First-principles data

Formula & Space group & Theory & Result \\
\hline
YFeSi$_2$ & P2$_1$/m & r2SCAN meta-GGA & shear modulus μ 78.4 GPa; Young's modulus 191 GPa; transverse contraction ratio 0.22; theoretical density 5.15 g/cc; hydrostatic bulk modulus 113 GPa; universal elastic anisotropy index 0.39 \\
URb3Cl6 & P2_1/c & HSE06 hybrid DFT & calculated smallest direct gap 2.98 eV \\
Er$_2$Ni$_3$Si$_5$ & Ibam & r2SCAN meta-GGA & volume 14.6 Å³/atom \\
Sc$_4$Ag$_3$Au$_2$ & P$\bar{3}$m1 & r2SCAN meta-GGA & bulk resistivity times mean free path along the axis where the product is largest 19.5 ×10⁻¹⁶ Ω m² \\
La$_2$GaBi$_4$ & P$\bar{4}$m2 & r2SCAN+rVV10 & plasma energy 4.27 eV; square root of the mean-square Fermi velocity 9.11 ×10⁵ m/s; bulk resistivity × electron mean free path 28.1 ×10⁻¹⁶ Ω m²; lowest Drude plasma frequency 1.07 eV; largest principal plasma frequency 5.18 eV; product of resistivity and electron mean free path along the most favourable axis 19.5 ×10⁻¹⁶ Ω m² \\
Ca$_3$Mg$_2$Fe(CO$_3$)$_6$ & P$\bar{1}$ & r2SCAN+U & shear modulus μ 42.4 GPa; Young's modulus 111 GPa; transverse contraction ratio 0.31; theoretical density 3.01 g/cc; hydrostatic bulk modulus 94.8 GPa; universal elastic anisotropy index 1.6 \\
YPd$_5$Ga$_7$ & Imm2 & r2SCAN meta-GGA & hyperbolic window width 0.00 eV; average interband ε₂ between 800 and 2500 nm 53 \\
NbW4Cr & P4/mmm & r2SCAN meta-GGA & real part of the dielectric function at 633 nm 0.16; absorptive part ε$_2$ of the complex permittivity for 633 nm light 26 \\